Computed values

According to HSE12s, Ta substituting for Ti in WTiC2 (Pmm2, #25) (1 in 8) has a N(E) within ~0.4 eV of E_F of 0.425 states/eV per atom.
At the HISS level, HfZrMoSi2 (Cmmm, #65) shows a N(E) within ~0.4 eV of E_F of 0.247 states/eV per atom and a ΔE_mix vs. P4/mbm Hf2MoSi2 and P4/mbm Zr2MoSi2 of -0.465 meV/atom.
According to DFT-HSE06, Sr2Au (Pnnm, #58) has a N(E) within ~0.4 eV of E_F of 0.552 states/eV per atom.
According to DFT-PBEsol, V9W2 (C2/m, #12) has a N(E) within ~0.4 eV of E_F of 1.385 states/eV per atom.
According to r2SCAN+rVV10, a neutral V-on-Fe antisite in VFe2Pt9 (P4/mmm) (48-atom cell) has a N(E) within ~0.4 eV of E_F of 0.820 states/eV per atom, a spin polarization around the Fermi energy of 2.90 %, a cell spin magnetic moment of 41.35 μB and a maximum site-projected spin moment of 3.635 μB.
According to DFT-HSE06, MgCu5 (P6/mmm) has a N(E) within ~0.4 eV of E_F of 0.267 states/eV per atom.
At the SOGGA level, CeSeH (P63/mmc) shows a N(E) within ~0.4 eV of E_F of 2.132 states/eV per atom, a spin polarization around the Fermi energy of 74.21 % and a maximum site-projected spin moment of 0.851 μB.
According to DFT-r2SCAN, neutral Ne in an interstitial position in Hf3Ta2Ge3 (P63/mcm, #193) (32-atom cell) has a N(E) within ~0.4 eV of E_F of 0.479 states/eV per atom.
At the DFT-r2SCAN level, a neutral native In interstitial in Y6In2CO (Fm-3m, #225) (30-atom cell) shows a N(E) within ~0.4 eV of E_F of 0.467 states/eV per atom.
According to DFT-r2SCAN, Y2ZnSn (P-1, #2) has a N(E) within ~0.4 eV of E_F of 0.819 states/eV per atom.
According to SCAN, Hg substituting for Al (next to 8 Al and 4 Ti) in TiMoAl6 (P4/mmm, #123) (1 in 24) has a N(E) within ~0.4 eV of E_F of 0.307 states/eV per atom.
According to DFT-r2SCAN, Ge substituting for Si (10-fold site) in Co2AuSi4 (R-3m) (1 in 16) has a N(E) within ~0.4 eV of E_F of 0.380 states/eV per atom.